DFT results

Mo3Al (space group Pm-3n, no. 223), V in solid solution, rich limits set by the pure elements or spontaneous vacancies, ignoring other compounds / r2SCAN meta-GGA (remark: this method missed its lab check; this route is in doubt) / equilibrium activation energy for diffusion by the Mo vacancy mechanism, relative to its most stable site (Mo-rich limit): 6.68 eV / equilibrium E_a for Mo-vacancy-assisted diffusion from the ground-state site, Al-rich: 6.33 eV
molybdenum phosphide (space group P-6m2, no. 187), Hf in solid solution, rich limits set by the pure elements or spontaneous vacancies, ignoring other compounds / PBEsol on r2SCAN geometries (remark: the same calculation in r2SCAN missed its lab check; this route is in doubt) / equilibrium activation energy for diffusion by the Mo vacancy mechanism, relative to its most stable site (Mo-rich limit): 6.53 eV / equilibrium E_a for Mo-vacancy-assisted diffusion from the ground-state site, P-rich: 5.01 eV
trimolybdenum silicide (space group Pm-3n, no. 223), In in solid solution, rich limits set by the pure elements or spontaneous vacancies, ignoring other compounds / RPBE on r2SCAN geometries (remark: the same calculation in r2SCAN missed its lab check; this route is in doubt) / equilibrium activation energy for diffusion by the Mo vacancy mechanism, relative to its most stable site (Mo-rich limit): 5.96 eV / equilibrium E_a for Mo-vacancy-assisted diffusion from the ground-state site, Si-rich: 3.92 eV
molybdenum mononitride (space group Pnma, no. 62), Li in solid solution, rich limits set by the pure elements or spontaneous vacancies, ignoring other compounds / PBEsol on r2SCAN geometries (remark: the same calculation in r2SCAN missed its lab check; the perfect host can distort, which makes this less sure; this route is in doubt) / equilibrium activation energy for diffusion by the Mo vacancy mechanism, relative to its most stable site (Mo-rich limit): 3.94 eV / equilibrium E_a for Mo-vacancy-assisted diffusion from the ground-state site, N-rich: 2.87 eV